With r2SCAN, we obtain for the F–Sc complex (F_i–Sc_Si) in 4H-SiC (4H, q = +1, Cs symmetry) a length of the defect's F-C bond of 1.462 Å and a total spin magnetic moment of 1 μB.